Computed values

| Compound | Symmetry | Theory | Bulk modulus [GPa] |
|---|---|---|---|
| CsYTeSe | R3m | PBEsol | 34 |